DFT results

bare Cu(111), reaction [C6H13S]* + HfCp(NMe2)3 → NMe2* + [C6H13S]Hf(C5H5)(NMe2)2 (HfCp(NMe2)3 = (cyclopentadienyl)tris(dimethylamido)hafnium) at a full inhibitor layer of hexanethiol (bound by HexSH → C6H13S* + ½ H2; 6.1 per nm²), 1.48 nm² cell, gas at 10 Pa
functional: transition-state theory on r2SCAN+rVV10
remark: not checked against measurements; a structure isn't fully relaxed; a surface atom is drawn up, over an unknown barrier; from a constrained structure, not a true saddle; with estimated vibrations
Arrhenius activation energy of the surface reaction starting from the adsorbed state at 250 °C: 3.86 eV
log10 of the prefactor of the reaction from the adsorbed state in s⁻¹ at 250 °C: 12.7
common logarithm of the forward reaction rate coefficient (per second, from the adsorbed state) at 250 °C: -24.4
log10 of the fraction of impinging molecules that react at 250 °C: -39.7

amorphous SiO2 film surface with an areal OH density of 4.1/nm², reaction OH* + Si(OH)(OtBu)3 → C12H27O4Si* + H2O (Si(OH)(OtBu)3 = tris(tert-butoxy)(hydroxy)silane), lateral cell area 1.45 nm², under 10 Pa of gas
functional: transition-state theory on r2SCAN+rVV10
remark: this method missed its lab check on sticking probabilities; one patch of a glass that a learned potential made; the slab has a lower form; with estimated vibrations
Arrhenius activation energy of the surface reaction starting from the adsorbed state at 250 °C: 1.43 eV
log10 of the prefactor of the reaction from the adsorbed state in s⁻¹ at 250 °C: 12.7
common logarithm of the forward reaction rate coefficient (per second, from the adsorbed state) at 250 °C: -1.1
log10 kr (reverse reaction, kr in s⁻¹) at 250 °C: -1.4
log10 of the fraction of impinging molecules that react at 250 °C: -6.9

clean TiN(100) surface, reaction [C2H5O]* + Ru(EtCp)2 → EtCp* + [C2H5O]Ru(EtCp) (Ru(EtCp)2 = bis(ethylcyclopentadienyl)ruthenium) at a full inhibitor layer of ethanol (bound by EtOH → C2H5O* + ½ H2; 6.7 per nm²), less one molecule per cell,, lateral cell area 1.78 nm², under 10 Pa of gas
functional: transition-state theory on r2SCAN+rVV10
remark: not checked against measurements; a lower path may exist; from a constrained structure, not a true saddle; its electronic state is in doubt; with estimated vibrations
Arrhenius activation energy of the surface reaction starting from the adsorbed state at 250 °C: 5.75 eV
log10 of the prefactor of the reaction from the adsorbed state in s⁻¹ at 250 °C: 13.5
common logarithm of the forward reaction rate coefficient (per second, from the adsorbed state) at 250 °C: -41.9

bare Pt(111), reaction [C2H3O2]* + MoCl5 → Cl* + [C2H3O2]MoCl4* at a full inhibitor layer of acetic acid (bound by AcOH → C2H3O2* + ½ H2; 7.2 per nm²), less one molecule per cell,, 1.67 nm² cell, gas at 10 Pa
functional: transition-state theory on optB88-vdW//r2SCAN+rVV10
remark: not checked against measurements; each molecule is taken to wait as the bound ion; the adsorbed precursor is ionized, so this holds only at about one per cell; with estimated vibrations
Arrhenius activation energy of the surface reaction starting from the adsorbed state at 400 °C: 0.85 eV
common logarithm of the forward reaction rate coefficient (per second, from the adsorbed state) at 400 °C: 5.5
log10(r_fwd / s⁻¹) per site at 400 °C, reverse reaction neglected: 2.6

bare Mo(110), reaction [C4H9O3P]H* + MoOCl4 → [C4H9O3P]MoOCl3* + HCl at a full inhibitor layer of butylphosphonic acid (bound by BuPO3H2 → PC4H10O3* + ½ H2; 5.9 per nm²), 1.54 nm² cell, gas at 10 Pa
functional: transition-state theory on r2SCAN+rVV10
remark: not checked against measurements; each molecule is taken to wait as the bound ion; from a constrained structure, not a true saddle; its electronic state is in doubt; the adsorbed precursor is ionized, so this holds only at about one per cell; with estimated vibrations
Arrhenius activation energy of the surface reaction starting from the adsorbed state at 400 °C: 5.05 eV
log10 of the prefactor of the reaction from the adsorbed state in s⁻¹ at 400 °C: 12.2
common logarithm of the forward reaction rate coefficient (per second, from the adsorbed state) at 400 °C: -25.6

NH2/NH-terminated amorphous Si3N4 (4.3 NH2/nm², 4.3 NH/nm²), reaction N-H* + MoO2Cl2 → N-MoO2Cl* + HCl at a full inhibitor layer of hexafluoroacetylacetone (enol) (bound by Hhfac + NH2* → C5HO2F6* + NH3; 1.7 per nm²), lateral cell area 1.16 nm², under 10 Pa of gas
functional: transition-state theory on rev-vdW-DF2//r2SCAN+rVV10
remark: not checked against measurements; its edge-sharing tetrahedra may be unusually reactive; one patch of a glass that a learned potential made; the slab has a lower form; with estimated vibrations
Arrhenius activation energy of the surface reaction starting from the adsorbed state at 400 °C: 0.96 eV
common logarithm of the forward reaction rate coefficient (per second, from the adsorbed state) at 400 °C: 4.2
log10 kr (reverse reaction, kr in s⁻¹) at 400 °C: 10.4
log10 of the fraction of impinging molecules that react at 400 °C: -10.8

amorphous Ta2O5 with 4.7 OH per nm², reaction Mo(cht)(CO)3 → Mo(cht)(CO)2* + CO (Mo(cht)(CO)3 = tricarbonyl(cycloheptatriene)molybdenum), 1.27 nm² cell, gas at 10 Pa
functional: transition-state theory on r2SCAN+rVV10
remark: this method missed its lab check on sticking probabilities; one patch of a glass that a learned potential made; other bonds change too; the slab has a lower form
Arrhenius activation energy of the surface reaction starting from the adsorbed state at 250 °C: 1.54 eV
log10 of the prefactor of the reaction from the adsorbed state in s⁻¹ at 250 °C: 12.1
common logarithm of the forward reaction rate coefficient (per second, from the adsorbed state) at 250 °C: -2.7
log10 kr (reverse reaction, kr in s⁻¹) at 250 °C: 5.6
log10 of the fraction of impinging molecules that react at 250 °C: -8.9

amorphous HfO2 with 6.7 OH per nm², reaction O-H* + AsH3 → O-AsH2* + H2, 1.19 nm² cell, gas at 10 Pa
functional: transition-state theory on rev-vdW-DF2//r2SCAN+rVV10
remark: this method missed its lab check on sticking probabilities; a lower path may exist; one patch of a glass that a learned potential made; with estimated vibrations
Arrhenius activation energy of the surface reaction starting from the adsorbed state at 250 °C: 2.15 eV
common logarithm of the forward reaction rate coefficient (per second, from the adsorbed state) at 250 °C: -9.0
log10 kr (reverse reaction, kr in s⁻¹) at 250 °C: 0.2
log10 of the fraction of impinging molecules that react at 250 °C: -20.7

amorphous Al2O3 film surface with an areal OH density of 7.2/nm², reaction O-H* + MoO2Cl2 → O-MoO2Cl* + HCl at a full inhibitor layer of benzotriazole (bound by benzotriazole + OH* → C6H4N3* + H2O; 3.6 per nm²), less one molecule per cell,, lateral cell area 1.11 nm², under 10 Pa of gas
functional: transition-state theory on rev-vdW-DF2//r2SCAN+rVV10
remark: not checked against measurements; one patch of a glass that a learned potential made; the slab has a lower form; with estimated vibrations
Arrhenius activation energy of the surface reaction starting from the adsorbed state at 400 °C: 1.01 eV
common logarithm of the forward reaction rate coefficient (per second, from the adsorbed state) at 400 °C: 5.7
log10 kr (reverse reaction, kr in s⁻¹) at 400 °C: 11.3
log10 of the fraction of impinging molecules that react at 400 °C: -4.2

Cu2O(100) surface bearing 5.6 bridging OH groups per nm², representing the native oxide of copper, reaction MoO2Br2 → MoO2Br* + Br* (with one of the surface's OH pulled off it and onto the Mo), lateral cell area 1.43 nm², under 10 Pa of gas
functional: transition-state theory on HSE06-D3(BJ)//r2SCAN+rVV10
remark: r2SCAN+rVV10 missed its lab check on sticking probabilities; an electron probably moves on adsorption
Arrhenius activation energy of the surface reaction starting from the adsorbed state at 250 °C: 0.46 eV
common logarithm of the forward reaction rate coefficient (per second, from the adsorbed state) at 250 °C: 8.4
log10(r_fwd / s⁻¹) per site at 250 °C, reverse reaction neglected: 4.1

clean Ru(0001) surface, reaction RuCp2 → C10H9Ru* + H* (by C-H scission; RuCp2 = bis(cyclopentadienyl)ruthenium) at a full inhibitor layer of 3-hexyne (bound by hexyne → C6H9* + ½ H2; 3.2 per nm²), lateral cell area 1.57 nm², under 10 Pa of gas
functional: transition-state theory on optB88-vdW//r2SCAN+rVV10
remark: not checked against measurements; a higher saddle may lie on the way; the inhibitors move aside, over an unknown barrier; with estimated vibrations
Arrhenius activation energy of the surface reaction starting from the adsorbed state at 250 °C: 2.89 eV
common logarithm of the forward reaction rate coefficient (per second, from the adsorbed state) at 250 °C: -15.8
log10 kr (reverse reaction, kr in s⁻¹) at 250 °C: 5.9
log10 of the fraction of impinging molecules that react at 250 °C: -25.6

bare WC(0001), ending in W, reaction Hf(NMe2)4 → C8H23HfN4* + H* (by C-H scission; Hf(NMe2)4 = tetrakis(dimethylamido)hafnium), lateral cell area 0.88 nm², under 10 Pa of gas
functional: transition-state theory on rev-vdW-DF2//r2SCAN+rVV10
remark: this method missed its lab check on sticking probabilities; crowded by its periodic images
Arrhenius activation energy of the surface reaction starting from the adsorbed state at 250 °C: 0.46 eV
common logarithm of the forward reaction rate coefficient (per second, from the adsorbed state) at 250 °C: 8.9
log10 kr (reverse reaction, kr in s⁻¹) at 250 °C: -5.0
log10 of the fraction of impinging molecules that react at 250 °C: 0.0

clean W(110) surface, reaction MoCl5 → MoCl4* + Cl* at a full inhibitor layer of diethyl disulfide (bound by Et2S2 → 2 C2H5S*; 2.7 per nm²), less one molecule per cell,, lateral cell area 1.48 nm², under 10 Pa of gas
functional: transition-state theory on rev-vdW-DF2//r2SCAN+rVV10
remark: not checked against measurements; from a constrained structure, not a true saddle; the inhibitors move aside, over an unknown barrier; with estimated vibrations
Arrhenius activation energy of the surface reaction starting from the adsorbed state at 400 °C: 0.52 eV
common logarithm of the forward reaction rate coefficient (per second, from the adsorbed state) at 400 °C: 9.3
log10 kr (reverse reaction, kr in s⁻¹) at 400 °C: 12.3
log10(r_fwd / s⁻¹) per site at 400 °C, reverse reaction neglected: 4.1

amorphous MoO3, OH coverage 4.1 nm⁻² (native MoOx model), reaction Ru(dmbd)(CO)3 → Ru(dmbd)(CO)2* + CO (Ru(dmbd)(CO)3 = tricarbonyl(2,3-dimethylbutadiene)ruthenium), lateral cell area 1.46 nm², under 10 Pa of gas
functional: transition-state theory on r2SCAN+rVV10
remark: this method missed its lab check on sticking probabilities; an approximate top, which may be no true saddle; an electron probably moves on adsorption; its electronic state is in doubt; one patch of a glass that a learned potential made
Arrhenius activation energy of the surface reaction starting from the adsorbed state at 250 °C: 0.98 eV
log10 of the prefactor of the reaction from the adsorbed state in s⁻¹ at 250 °C: 13.4
common logarithm of the forward reaction rate coefficient (per second, from the adsorbed state) at 250 °C: 3.9

amorphous TiO2 with 4.1 OH per nm², reaction OH* + BuSH → SBu* + H2O (BuSH = butanethiol), 1.46 nm² cell, gas at 10 Pa
functional: transition-state theory on optB88-vdW//r2SCAN+rVV10
remark: r2SCAN+rVV10 missed its lab check on sticking probabilities; one patch of a glass that a learned potential made
Arrhenius activation energy of the surface reaction starting from the adsorbed state at 250 °C: 0.37 eV
common logarithm of the forward reaction rate coefficient (per second, from the adsorbed state) at 250 °C: 8.2
log10 of the fraction of impinging molecules that react at 250 °C: -1.6

clean Co(0001) surface, reaction CoCp2 → C10H9Co* + H* (by C-H scission; CoCp2 = bis(cyclopentadienyl)cobalt) at a full inhibitor layer of (dimethylamino)trimethylsilane (bound by SiMe3(NMe2) → SiC5H14N* + ½ H2; 2.0 per nm²), lateral cell area 1.47 nm², under 10 Pa of gas
functional: transition-state theory on rev-vdW-DF2//r2SCAN+rVV10
remark: not checked against measurements; its electronic state is in doubt; the inhibitors move aside, over an unknown barrier; with estimated vibrations
Arrhenius activation energy of the surface reaction starting from the adsorbed state at 250 °C: 0.27 eV
common logarithm of the forward reaction rate coefficient (per second, from the adsorbed state) at 250 °C: 8.6
log10 kr (reverse reaction, kr in s⁻¹) at 250 °C: 6.3